When the Ru(acac)3/H2O thermal ALD process for Ru on Ru(10-15) (doses: 10 Pa for 2 s then 100 Pa for 10 s, with 5 s purges, acac: acetylacetonate) is calculated with a mean-field microkinetic model on r²SCAN+rVV10//rev-vdW-DF2 (worse than guessing on published processes) (remark: this model missed its lab check; every site acts as a step edge in the model; the precursor already loosens a ligand as it lands; the model has no sink for the precursor's carbon, so any that stays limits growth; self-limited growth), the net Ru growth per cycle (300 °C) is 2.7 atoms/nm² and the net Ru growth per cycle (400 °C) is 2.8 atoms/nm².